DFT results

When Mn2Ni5Ga [No. 139] is calculated with r2SCAN meta-GGA, the E_f is -0.26 eV per atom.
We ran r2SCAN meta-GGA on CaGe2Bi2 [P63/mmc] and found that its average volume per atom is 29.6 Å³/atom.
We ran r2SCAN meta-GGA on the (102) surface of ZnMnO2 [No. 122] and found that its surface energy σ is 1.11 J m⁻².
In experiments on BaCO3 (witherite, Pnma), the bulk modulus is 50 GPa (diamond-anvil direct volume measurement). When barium carbonate [No. 63] is calculated with r2SCAN meta-GGA, the K_0 is 59 GPa.